Crystal, Symmetry, Theory, Remark, Result
Y2VO4(AsO4), I-4m2, HSE06, -, calculated band-gap energy 5.06 eV
SrCuBi2, I4/mmm, r2SCAN+rVV10, -, total DOS at the Fermi energy calculated with SOC 0.42 per eV per atom
CrVO3, R-3, HSE06, -, largest unsigned sphere-projected magnetic moment among chromium sites 2.44 Bohr magnetons; largest unsigned sphere-projected magnetic moment among vanadium sites 1.53 Bohr magnetons
C5H9N2O8Sm, C2221, r2SCAN+rVV10, 4f levels left out, calculated Eg (direct) 5.13 eV